Computed values

According to PET-OMAD-S (machine-learned potential), ZnAl3AsTe4 (P1) has a Voigt–Reuss–Hill shear modulus of 23.43 GPa, an aggregate Young's modulus Y (VRH) of 58.13 GPa, a Hill-averaged Poisson ratio of 0.241, a polycrystalline longitudinal elastic wave velocity vl of 3.785 km/s, an aggregate shear-wave velocity VS of 2.212 km/s and a Debye temperature ΘD from the average sound velocity of 240.0 K. According to PET-MAD-S 1.6 (machine-learned potential), rhombohedral F6MgTc (R-3) has a Voigt–Reuss–Hill shear modulus of 23.62 GPa, an aggregate Young's modulus Y (VRH) of 51.95 GPa, a C11 of 45.24 GPa, a C12 of -11.14 GPa, a C13 of 22.31 GPa and a C33 of 82.92 GPa. At the r2SCAN level, monoclinic CdLi2S2SiTe2 (C2) shows a Voigt–Reuss–Hill shear modulus of 16.41 GPa, an aggregate Young's modulus Y (VRH) of 42.87 GPa, a Hill-averaged Poisson ratio of 0.306, a polycrystalline longitudinal elastic wave velocity vl of 3.874 km/s and an aggregate shear-wave velocity VS of 2.046 km/s. According to MACE-MPA-0 (machine-learned potential), tetragonal CCdSc2Sn (P4/mmm) has a Voigt–Reuss–Hill shear modulus of 55.32 GPa, an aggregate Young's modulus Y (VRH) of 135.6 GPa, a C11 of 148.2 GPa, a C12 of 53.97 GPa, a C13 of 41.80 GPa and a C33 of 168.7 GPa. At the MACE-MPA-0 (machine-learned potential) level, rhombohedral ordered Mg0.5Hg0.5MnTe2 (R3m) (remark: not the ground state) shows a Voigt–Reuss–Hill shear modulus of 13.40 GPa, an aggregate Young's modulus Y (VRH) of 36.14 GPa, a C11 of 63.31 GPa, a C12 of 31.79 GPa, a C13 of 26.10 GPa and a C33 of 62.92 GPa. According to MACE-MPA-0 (machine-learned potential), tetragonal CuNb (P4/mmm) has a Voigt–Reuss–Hill shear modulus of 50.12 GPa, an aggregate Young's modulus Y (VRH) of 135.9 GPa, a C11 of 208.5 GPa, a C12 of 132.3 GPa, a C13 of 130.6 GPa and a C33 of 207.4 GPa. At the MACE-MPA-0 (machine-learned potential) level, CaMgCu2As2 (P-3m1) shows a Voigt–Reuss–Hill shear modulus of 24.30 GPa, an aggregate Young's modulus Y (VRH) of 64.26 GPa, a C11 of 136.0 GPa, a C12 of 59.73 GPa, a C13 of 38.03 GPa and a C33 of 58.90 GPa. At the PET-OMat-S (machine-learned potential) level, tetragonal Co5Ta4Ti (P4/mmm) shows a Voigt–Reuss–Hill shear modulus of 45.95 GPa, an aggregate Young's modulus Y (VRH) of 127.7 GPa, a C11 of 235.1 GPa, a C12 of 139.4 GPa, a C13 of 194.6 GPa and a C33 of 271.5 GPa. At the PET-OMat-S (machine-learned potential) level, MgSc3Au2 (P4/mmm) shows a Voigt–Reuss–Hill shear modulus of 26.33 GPa, an aggregate Young's modulus Y (VRH) of 70.04 GPa, a C11 of 98.80 GPa, a C12 of 69.95 GPa, a C13 of 60.41 GPa and a C33 of 67.23 GPa. At the MACE-MPA-0 (machine-learned potential) level, AgVS2 (P63/mmc) shows a Voigt–Reuss–Hill shear modulus of 32.18 GPa, an aggregate Young's modulus Y (VRH) of 81.40 GPa, a C11 of 91.75 GPa, a C12 of 17.74 GPa, a C13 of 42.54 GPa and a C33 of 166.8 GPa. At the PET-OMat-S (machine-learned potential) level, monoclinic Pt5Ta (C2/m) shows a Voigt–Reuss–Hill shear modulus of 93.65 GPa, an aggregate Young's modulus Y (VRH) of 249.4 GPa, a Hill-averaged Poisson ratio of 0.332, a polycrystalline longitudinal elastic wave velocity vl of 4.284 km/s, an aggregate shear-wave velocity VS of 2.151 km/s and a Debye temperature ΘD from the average sound velocity of 286.1 K. According to PET-OMat-S (machine-learned potential), hexagonal Mn3Nb2Pd (P63/mmc) has a Voigt–Reuss–Hill shear modulus of 67.45 GPa, an aggregate Young's modulus Y (VRH) of 180.5 GPa, a C11 of 269.5 GPa, a C12 of 127.6 GPa, a C13 of 148.4 GPa and a C33 of 287.6 GPa. According to r2SCAN, trigonal BaCrO6P (P312) (in the BaMoPO6 lattice) has a Voigt–Reuss–Hill shear modulus of 47.68 GPa, an aggregate Young's modulus Y (VRH) of 121.3 GPa, a C11 of 218.3 GPa, a C12 of 90.02 GPa, a C13 of 31.70 GPa and a C33 of 115.6 GPa. At the PET-OMat-S (machine-learned potential) level, tetragonal AgAl3Bi2Se2 (P-4m2) shows a Voigt–Reuss–Hill shear modulus of 18.83 GPa, an aggregate Young's modulus Y (VRH) of 49.32 GPa, a C11 of 77.29 GPa, a C12 of 20.73 GPa, a C13 of 34.31 GPa and a C33 of 55.55 GPa. According to PET-MAD-S 1.6 (machine-learned potential), hexagonal AsSc6Sn2 (P-62m) has a Voigt–Reuss–Hill shear modulus of 40.07 GPa, an aggregate Young's modulus Y (VRH) of 101.3 GPa, a C11 of 125.1 GPa, a C12 of 40.60 GPa, a C13 of 56.04 GPa and a C33 of 92.51 GPa. According to PBEsol, CdHfO3 (R-3) has a Voigt–Reuss–Hill shear modulus of 47.87 GPa, an aggregate Young's modulus Y (VRH) of 130.2 GPa, a C11 of 279.9 GPa, a C12 of 158.3 GPa and a C13 of 98.60 GPa. At the r2SCAN level, cubic lead(II) oxide (Fm-3m) shows a Voigt–Reuss–Hill shear modulus of 40.60 GPa, an aggregate Young's modulus Y (VRH) of 107.2 GPa, a C11 of 176.8 GPa, a C12 of 60.95 GPa, a C44 of 31.89 GPa and a Hill-averaged Poisson ratio of 0.321. At the PET-OMat-S (machine-learned potential) level, orthorhombic ordered Ge1.5Si1.5C2 (Imm2) shows a Voigt–Reuss–Hill shear modulus of 92.14 GPa, an aggregate Young's modulus Y (VRH) of 227.7 GPa, a Hill-averaged Poisson ratio of 0.235, a Vickers hardness (empirical model) of 13.91 GPa, a polycrystalline longitudinal elastic wave velocity vl of 7.742 km/s and an aggregate shear-wave velocity VS of 4.554 km/s. At the MACE-MPA-0 (machine-learned potential) level, hexagonal Mg6SSe5 (P-62m) shows a Voigt–Reuss–Hill shear modulus of 32.72 GPa, an aggregate Young's modulus Y (VRH) of 83.56 GPa, a C11 of 108.5 GPa, a C12 of 43.94 GPa, a C13 of 27.84 GPa and a C33 of 147.5 GPa. According to EAM (force field), tetragonal FeTi2 (I4/mmm) (remark: doubtful: it relaxed to a cell whose proportions differ from the given one's by over 8%) has a Voigt–Reuss–Hill shear modulus of 40.45 GPa, an aggregate Young's modulus Y (VRH) of 109.8 GPa, a C11 of 140.3 GPa, a C12 of 122.4 GPa, a C13 of 119.3 GPa and a C33 of 153.8 GPa. According to PET-OMat-S (machine-learned potential), tetragonal RuSi2Ta2 (P4/mbm) has a Voigt–Reuss–Hill shear modulus of 125.0 GPa, an aggregate Young's modulus Y (VRH) of 315.3 GPa, a C11 of 387.4 GPa, a C12 of 139.4 GPa, a C13 of 136.6 GPa and a C33 of 375.8 GPa. According to MACE-MPA-0 (machine-learned potential), rhombohedral lithium bismuthate (R3c) has a Voigt–Reuss–Hill shear modulus of 50.31 GPa, an aggregate Young's modulus Y (VRH) of 124.9 GPa, a C11 of 143.3 GPa, a C12 of 41.23 GPa, a C13 of 50.02 GPa and a C33 of 155.3 GPa. At the MACE-MPA-0 (machine-learned potential) level, monoclinic As2CaO8Ti (C2/m) shows a Voigt–Reuss–Hill shear modulus of 42.39 GPa, an aggregate Young's modulus Y (VRH) of 103.9 GPa, a Hill-averaged Poisson ratio of 0.226, a polycrystalline longitudinal elastic wave velocity vl of 5.718 km/s, an aggregate shear-wave velocity VS of 3.404 km/s and a Debye temperature ΘD from the average sound velocity of 467.4 K. According to PET-OMat-S (machine-learned potential), Ce4Pt3GeIn2 (Amm2) has a Voigt–Reuss–Hill shear modulus of 33.32 GPa, an aggregate Young's modulus Y (VRH) of 88.40 GPa, a Hill-averaged Poisson ratio of 0.326, a polycrystalline longitudinal elastic wave velocity vl of 3.561 km/s, an aggregate shear-wave velocity VS of 1.808 km/s and a Debye temperature ΘD from the average sound velocity of 210.4 K.